Within HSE06 hybrid DFT, the (Zr_Al + Ge_Al) complex in alpha-Al2O3 (charge +1, spin 1/2, about C3 symmetry, nucleus: Al with 6 O at 1.82 to 2.06 Å, 2.92 Å from the atom with the most spin, mean of 3 alike) (remark: this charge is never the stable one; the isotropic part lacks core polarization) is found to have a ²⁷Al isotropic hyperfine coupling constant of -4.16 MHz and a ²⁷Al anisotropic hyperfine constant b (A∥ = a + 2b) of 0.49 MHz.
Cr_Al in aluminum nitride (AlN) (charge -2, spin 5/2, about C3v symmetry, nucleus: Al with 4 N at 1.81 to 1.92 Å, 3.09 Å from the atom with the most spin, mean of 6 alike) was studied in DD-PBE0 on HSE06 geometries (remark: the isotropic part lacks core polarization), where its ²⁷Al isotropic hyperfine coupling constant equals 1.91 MHz and its ²⁷Al anisotropic hyperfine constant b (A∥ = a + 2b) equals 0.57 MHz.